First-principles data

Task: estimate the r²SCAN molecular dynamics result for the recoil ejection of TiO2 from the surface of O-substituted TiN(100) (5.6 O per nm² on N sites), initially bare (kick along the outward normal to the group TiO2 as a whole with ligands that it shared with its neighbours, which has 3 Ti-N and 8 O-Ti bonds to the surface and whose Ti lies 0.27 Å below the highest atom, 0.71 nm² cell at 0 K, one trajectory after a recoil of 17.42 eV).
Answer: PE gain (t = 79.86 fs) 12.86 eV, PE gain (t = 99.89 fs) 12.52 eV and PE gain (t = 122.47 fs) 13.47 eV

Q: What does r²SCAN molecular dynamics give for the recoil ejection of GeHSiF3 from the surface of dimerized Si0.5Ge0.5(100) (2×1) precovered with one H per dimer atom and loaded with an additional 3.3 HF per nm² (kick along the outward normal to the group GeHSiF3 as a whole, which has 2 Ge-Ge bonds to the surface and whose Ge lies 3.13 Å below the highest atom, 1.22 nm² cell at 0 K, one trajectory after a recoil of 6.279 eV)?
A: The PE gain (t = 19.3 fs) is 0.71 eV, the PE gain (t = 40.3 fs) is 1.85 eV, the PE gain (t = 64.3 fs) is 2.87 eV, the PE gain (t = 95.8 fs) is 3.93 eV, the PE gain (t = 143.8 fs) is 4.89 eV and the PE gain (t = 224.8 fs) is 4.70 eV.

Q: What does r²SCAN molecular dynamics give for the recoil ejection of H from the surface of amorphous HfO2 with 6.7 OH per nm² (kick along the outward normal to the H atom, which has 1 H-O bond to the surface and is outermost, 1.19 nm² cell at 0 K, one trajectory after a recoil of 6.176 eV) (remark: a learned potential made the glass)?
A: The PE gain (t = 1.64 fs) is 1.68 eV, the PE gain (t = 3.75 fs) is 3.81 eV, the PE gain (t = 7.9 fs) is 4.91 eV and the PE gain (t = 17.21 fs) is 5.25 eV.